crystal, symmetry, theory, remark, result, measured
hexagonal Sc2TiAl3, "P63/mmc, No. 194", r2SCAN, -, occupation n_3d per Sc atom 1.8; centroid of the occupied Sc 3d PDOS (E_F = 0) -1.37 eV; occupation n_3d per Ti atom 2.9; centroid of the occupied Ti 3d PDOS (E_F = 0) -1.20 eV; occupation n_3p per Al atom 2.5; centroid of the occupied Al 3p PDOS (E_F = 0) -2.78 eV, -
La4SiBr6, Pbam, r²SCAN+rVV10, -, mean atoms-in-molecules (AIM) basin volume for La 24.0 Å³; mean atoms-in-molecules (AIM) basin volume for Si 35.3 Å³; mean atoms-in-molecules (AIM) basin volume for Br 40.5 Å³, -
tetragonal CaNi2Zn4, "I4/mmm, No. 139", r2SCAN, -, unscreened plasma frequency 4.47 eV; Fermi velocity v_F (rms) 4.52 ×10⁵ m/s; interconnect figure of merit ρλ 11.8 ×10⁻¹⁶ Ω m²; smallest principal plasma frequency 3.67 eV; max. plasma freq. 4.82 eV; ρ × λ (best axis) 10.5 ×10⁻¹⁶ Ω m², -
orthorhombic MgSi, "Pnma, No. 62", r2SCAN, -, "unscreened Drude plasma frequency ħω_p 3.21 eV; minimum principal-axis bare plasma energy ħω_p,min 2.50 eV; position of the lowest plasmon resonance 15.17 eV; solar absorptance of an opaque sample 47 %; visible transmittance T_vis at a film thickness of 10 nm 16 %; hyperbolic bandwidth 0.08 eV", -
tetragonal NaAlSe2, "I4/mcm, No. 140", r2SCAN, -, shear modulus 12.0 GPa; elastic modulus (E) 31.9 GPa; Poisson's ratio ν 0.33; theoretical density 3.73 g/cm3; hydrostatic bulk modulus 30.5 GPa; universal anisotropy index A^U 14, -
Hg2UCl5, I4/mmm, r²SCAN+rVV10, -, small-sphere absorption in water over the 400–700 nm range 23 μm²/μm³; small-sphere absorption in water over the 700–1350 nm range 1.6 μm²/μm³, -
orthorhombic Sc5HfGa6, "Immm, No. 71", r2SCAN, -, minimum Sc–Ga interatomic distance 2.86 angstrom; minimum Hf–Ga interatomic distance 2.89 angstrom, -
hexagonal Ba5Ga3Al2Sn, "P-6m2, No. 187", r2SCAN, -, small-sphere absorption in water over the 400–700 nm range 14 μm²/μm³; small-sphere absorption in water over the 700–1350 nm range 4.3 μm²/μm³, -
monoclinic Ba2BiV3O11, "P21/c, No. 14", r2SCAN, -, E_above_hull 14 meV/atom; cohesive energy 5.76 eV per atom; theoretical density 5.07 g/cm3; formation energy E_f calculated with spin–orbit coupling (SOC) -2.688 eV per atom, -
triclinic C14H16N2S, "P-1, No. 2", r²SCAN+rVV10, -, band gap pressure coefficient -182 meV/GPa; computed band gap volume deformation potential 1.80 eV; computed volume deformation potential of the minimum direct band gap 1.30 eV; hydrostatic bulk modulus 9.9 GPa, -
orthorhombic (NH4)2PO3F, "Pna21, No. 33", HSE06, -, computed bandgap 6.65 eV, -
monoclinic Li5RuO5, "C2/m, No. 12", r2SCAN, -, E_above_hull 5 meV/atom; cohesive energy 4.43 eV per atom; theoretical density 3.54 g/cm3, -
tetragonal Zr3Pd12In, "P4/mmm, No. 123", r2SCAN, -, V_zz at the In nucleus 0.80 ×10²¹ V/m²; indium electric field gradient (EFG) asymmetry parameter 0.00; magnitude of the In quadrupole coupling constant 14.9 MHz; highest pure quadrupole resonance frequency of indium 2.49 MHz, -
VNi2Rh6, C2/m, r2SCAN, "metallic, and in good metals electrons carry most of the heat", K/G 1.97; longitudinal speed of sound 6.10 km s⁻¹; shear wave velocity 3.36 km s⁻¹; mean sound speed 3.74 km s⁻¹; θ_D 474 K; minimum lattice thermal conductivity κ_min 1.3 W/m-K, -
orthorhombic CoZnIn, "Pmmm, No. 47", r2SCAN, -, reflectance at a wavelength of 450 nm 50 %; reflectance at a wavelength of 550 nm 55 %; reflectance at a wavelength of 633 nm 56 %; reflectance at a wavelength of 650 nm 57 %, -
KEuSiS4, P21, r2SCAN, -, shear modulus 13.6 GPa; elastic modulus (E) 34.1 GPa; Poisson's ratio ν 0.25; theoretical density 3.19 g/cm3; hydrostatic bulk modulus 22.0 GPa; universal anisotropy index A^U 0.78, "KEuSiS4 (monoclinic): density 3.345 g/cm³ (170 K, calculated from X-ray cell, X-ray diffraction)"
rhombohedral CaCrAs2, "R-3m, No. 166", r2SCAN, -, "unscreened Drude plasma frequency ħω_p 3.24 eV; minimum principal-axis bare plasma energy ħω_p,min 1.47 eV; position of the lowest plasmon resonance 17.06 eV; solar absorptance of an opaque sample 57 %; visible transmittance T_vis at a film thickness of 10 nm 36 %; hyperbolic bandwidth 0.00 eV", -
triclinic C18H8BrClF2O3, "P-1, No. 2", r²SCAN+rVV10 shifted to the HSE06 gap, -, refractive index at 589 nm in a direction 46° from the b axis 1.76; n(589 nm) nearly ⊥ ab 1.98; refractive index at 589 nm in a direction 26° from the a axis 2.11, -
CeB4, P4/mbm, r2SCAN, -, mean atoms-in-molecules (AIM) basin volume for Ce 17.8 Å³; mean atoms-in-molecules (AIM) basin volume for B 8.7 Å³, -
orthorhombic C10H10N2, "Fdd2, No. 43", r²SCAN+rVV10, -, density-of-states mass of conduction electrons 6.5 m_0; N_c at 300 K 4.2e+20 per cm³; energy separation to the next conduction band 0.00 eV; effective hole mass 1.8 m_0; hole DOS effective mass 8.4 m_0; N_v at 300 K 6.1e+20 per cm³, -
Ca2MgRh4P3, P-4m2, r2SCAN, -, magnitude of the Mg quadrupole coupling constant 1.01 MHz; highest pure quadrupole resonance frequency of magnesium 0.304 MHz, -
trigonal ErYO2Se, "P3m1, No. 156", r²SCAN shifted to the HSE06 gap, -, refractive index n (λ → ∞) 2.24; high-frequency dielectric constant 5.00; optical constant n at 589 nm 2.31; long-wavelength Δn 0.036; double refraction for 589 nm light 0.037; Abbe number 24, -
tetragonal PN4H8At, "P4/nbm, No. 125", HSE06, -, computed smallest direct gap 4.38 eV; computed energy gap including spin-orbit interaction 3.82 eV; computed SOC-corrected minimum direct gap 3.82 eV, -
MgZnSn, P63mc, r2SCAN, -, bulk resistivity times mean free path along the axis where the product is largest 27.1 ×10⁻¹⁶ Ω m², -